Computed values

According to r2SCAN, a free-standing (100) slab, 2.93 nm thick, of AlPt (P213, no. 198) (24 atomic layers, both surfaces Al/Pt-terminated and cut 0.92 Å above the next Al/Pt plane, T = 300 K, transport along the lower-conductivity in-plane <100> direction) (remark: not checked against measurements) has a Sharvin conductance per width GSh/W at a Fermi-level offset of -0.2 eV of 9.86 G₀/nm, a Sharvin conductance per width GSh/W at a Fermi-level offset of -0.1 eV of 7.06 G₀/nm, a Sharvin conductance per width GSh/W at a Fermi-level offset of +0.1 eV of 6.46 G₀/nm and a Sharvin conductance per width GSh/W at a Fermi-level offset of +0.2 eV of 6.94 G₀/nm.